- 4H-polytype SiC(0001) otherwise covered by H, reaction NH3(g) → NH2* + H* (dissociative adsorption) at two neighbouring top atoms (bare Si and bare Si), periodic surface cell, 0.98 nm²: r²SCAN+rVV10 (remark: not checked against measurements; its electronic state is in doubt) reactant adsorption energy (negative if bound) -1.76 eV, reaction energy relative to the separated reactants -3.69 eV
- (100) silicon with a 2×1 dimer reconstruction and every dimer atom singly Cl-terminated, etch step (*Si)2(*SiCl)Si• + CHF3(g) → (*Si)2(*SiCl)SiF + CHF2(g) (the dangling bond taking F from CHF3), supercell cross-section 1.18 nm²: HSE06-D3(BJ)//r²SCAN+rVV10 (remark: not checked against measurements) E_ads of the reactant (negative if bound) -0.16 eV, reaction energy ΔE_r (free reactants → free products) -0.15 eV, relative energy of the adsorbed product state (separated reactants = 0) -0.27 eV, energy required to desorb the volatile reaction product 0.12 eV
- amorphous SiO2 with 4.1 OH per nm², reaction O-H* + SiMe3(NMe2) → O-SiMe2(NMe2)* + CH4 (first ligand exchange), 1.45 nm² cell: ωB97M-V//r²SCAN+rVV10 with a CCSD(T) cluster correction (remark: not checked against measurements; one patch of a glass that a learned potential made) reactant adsorption energy (negative if bound) -1.09 eV, net reaction energy including product desorption, from separated reactants to separated products -1.92 eV, energy change from separated reactants to products still adsorbed on the surface -2.14 eV, energy cost of desorbing the gaseous product from the surface 0.23 eV
- hydroxylated monoclinic ZrO2(-111), with 4.5 bridging OH per nm², reaction O-H* + AlMe2Cl → O-AlMeCl* + CH4 (first ligand exchange), 1.33 nm² cell: HSE06-D3(BJ)//r²SCAN+rVV10 (remark: not checked against measurements) reactant adsorption energy (negative if bound) -2.85 eV, net reaction energy including product desorption, from separated reactants to separated products -3.74 eV, energy change from separated reactants to products still adsorbed on the surface -3.87 eV, energy cost of desorbing the gaseous product from the surface 0.13 eV
- otherwise H-covered Si(001)-2×1, with one Sn atom in the nearest like top site that isn't bonded to the site, reaction Ge2H6(g) → GeH3* + GeH3* (dissociative adsorption) at the two atoms of one dimer (bare Si and bare Si), 2.36 nm² cell: rev-vdW-DF2//r²SCAN+rVV10 (remark: not checked against measurements) reactant adsorption energy (negative if bound) -0.51 eV, reaction energy relative to the separated reactants -2.47 eV
- H-covered Ge(001)-2×1, reaction SiCl2(g) + H* → SiHCl2* (insertion in a surface bond) at a surface Ge atom, 2.56 nm² cell: RPBE//r²SCAN+rVV10 (remark: not checked against measurements) reactant adsorption energy (negative if bound) 0.15 eV, reaction energy relative to the separated reactants -1.22 eV
- NH2/NH-terminated β-Si3N4(0001) (6.0 NH2 nm⁻², 6.0 NH nm⁻²), reaction N-H* + Hf(OMe)4 → N-Hf(OMe)3* + MeOH (first ligand exchange), periodic surface cell, 1.50 nm²: r²SCAN+rVV10 (remark: not checked against measurements) reactant adsorption energy (negative if bound) -1.24 eV, net reaction energy including product desorption, from separated reactants to separated products 0.13 eV, reaction energy ΔE, separated reactants → separated products, at the most favorable site found -0.45 eV, energy change from separated reactants to products still adsorbed on the surface -0.74 eV, energy cost of desorbing the gaseous product from the surface 0.87 eV
- chlorine-terminated Si(001)-2×1 surface, reaction SiCl2(g) + Cl* → SiCl3* (insertion in a surface bond) at a surface Ge atom next to Si, periodic surface cell, 2.36 nm²: rev-vdW-DF2//r²SCAN+rVV10 (remark: not checked against measurements) reactant adsorption energy (negative if bound) -0.30 eV, reaction energy relative to the separated reactants -1.66 eV
- hydroxylated α-Al2O3(0001) with 15.3 bridging OH/nm², reaction O-SiMe3* + ZnEt2 → O-ZnEt* + SiMe3Et (inhibitor's displacement; following O-H* + SiMe3(NMe2) → O-SiMe3* + HNMe2; the grafted Si is bonded to one O of the surface), periodic surface cell, 1.37 nm²: ωB97M-V//r²SCAN+rVV10 (remark: not checked against measurements) reactant adsorption energy (negative if bound) -0.86 eV, net reaction energy including product desorption, from separated reactants to separated products -0.01 eV, reaction energy ΔE, separated reactants → separated products, at the most favorable site found -0.31 eV, energy change from separated reactants to products still adsorbed on the surface -0.61 eV, energy cost of desorbing the gaseous product from the surface 0.60 eV
- fluorine-terminated m-HfO2(-111) with a F surface density of 18.3 nm⁻², ligand transfer F* + AlCl3 → Cl* + AlFCl2, which hands Cl to a top Hf atom (originally bonded to 5 F and 3 O), 1.31 nm^2 surface supercell: RPBE//r²SCAN+rVV10 (remark: not checked against measurements; the starting site has a lower form; the surface is metastable, as it has a lower form) reactant adsorption energy before reaction (negative means binding) -0.03 eV